First-principles data

When tungsten diffusion by exchange with a vacancy in Ag (space group Fm-3m) (substitutional on the Ag site, paired with V_Ag) is calculated with r2SCAN (remark: this method missed its lab check on differences between solutes), the intrinsic diffusion activation energy (equilibrium vacancies) is 1.91 eV and the Ea for diffusion at constant cv is 1.07 eV.

When La migration by the vacancy mechanism in Ti5Si3 (space group P63/mcm) (on Ti's site, paired with a vacancy of Ti, rich limits set by the pure elements or spontaneous vacancies, ignoring other compounds) is calculated with optB86b-vdW on r2SCAN geometries (remark: the same calculation in r2SCAN missed its lab check; an upper bound; diffusion in real samples may be far faster), the diffusion activation energy at the equilibrium vacancy concentration under Ti-rich conditions is 5.22 eV and the diffusion activation energy at the equilibrium vacancy concentration under Si-rich conditions is 3.98 eV.